DFT results

When the (01-1) surface of GdHg16Be3PSe19 [P1] is calculated with r²SCAN (remark: perhaps lowered by a distortion), the surface energy γ is 0.27 J/m^2. We ran r²SCAN on the (010) surface plane of tantalum nickel boride TaNiB [Cmcm, no. 63] (spin-unpolarized) and found that its surface energy γ is 3.04 J/m^2. We ran r²SCAN on the (11-21) surface of NaBeN [P63/mmc] and found that its surface energy γ is 0.85 J/m^2. We ran r²SCAN on the (0001) surface of Hf10B5Se6 [P-3m1] and found that its surface energy γ is 0.04 J/m^2. We ran r²SCAN on the (010) surface of Mg2ZnO3 [Cmcm] and found that its surface energy γ is 0.97 J/m^2. We ran r²SCAN+rVV10 on the (102) surface of Cs2WO4 [Pnma] and found that its surface energy γ is 0.32 J/m^2. We ran r²SCAN+rVV10 on the (100) surface plane of calcium lead sulfide CaPbS₂ [I4₁/amd, no. 141] and found that its surface energy γ is 0.44 J/m^2. We ran r²SCAN on the (11-1) surface plane of ScNbFeAl₃ intermetallic [Cm, no. 8] and found that its surface energy γ is 1.79 J/m^2. We ran r²SCAN+rVV10 on the (100) surface plane of strontium hafnium oxide Sr₃HfO₅ [P4/mbm, no. 127] and found that its surface energy γ is 1.01 J/m^2. When the (100) surface plane of TaNi intermetallic [Pmma, no. 51] is calculated with r²SCAN, the surface energy γ is 2.58 J/m^2. When the (112) surface plane of zirconium phosphide ZrP₂ [I4/mcm, no. 140] is calculated with r²SCAN, the surface energy γ is 1.42 J/m^2. When the (20-1) surface plane of Au₅Zn intermetallic [C2/m, no. 12] is calculated with r²SCAN, the surface energy γ is 0.91 J/m^2. We ran r²SCAN on a NaCuBeSnS₄(110) slab [I-4, no. 82] and found that its surface energy γ is 0.42 J/m^2. When a Sr₃ZrGe₂O₉(01-12) slab [P-3m1, no. 164] is calculated with r²SCAN, the surface energy γ is 1.12 J/m^2. We ran r²SCAN on the (001) surface of V3Cu4 [I4/mmm] and found that its surface energy γ is 1.82 J/m^2. We ran GGA-PBEsol on a Ta₂Os₅GeB₂(311) slab [P4/mbm, no. 127] and found that its surface energy γ is 3.04 J/m^2. When the (110) surface of AcTh2NbO8 [I-42m] is calculated with r²SCAN, the surface energy γ is 1.14 J/m^2. When an ordered Ge₀.₁₂₅Si₀.₈₇₅(0001) slab [R-3m, no. 166] is calculated with r²SCAN, the surface energy γ is 1.55 J/m^2. When the (110) surface of LiAlTeSe [Pna21] is calculated with r²SCAN+rVV10, the surface energy γ is 0.53 J/m^2. We ran r²SCAN+rVV10 on a GdSb₈(BF₃)₂(BF₄)₅F₃₈(001) slab [Cm, no. 8] and found that its surface energy γ is 0.10 J/m^2. We ran r²SCAN on the (001) surface plane of NbW₃Mo₂ intermetallic [Imma, no. 74] and found that its surface energy γ is 3.15 J/m^2. When the (0001) surface plane of CaLa₂Cu₆ intermetallic [P6/mmm, no. 191] is calculated with r²SCAN, the surface energy γ is 1.08 J/m^2. When the (201) surface of alpha-MoO3 [Pnma] is calculated with r²SCAN+U, the surface energy γ is 0.33 J/m^2. When a Zr₂N₂Te(0001) slab [P6₃/mmc, no. 194] is calculated with r²SCAN, the surface energy γ is 0.69 J/m^2.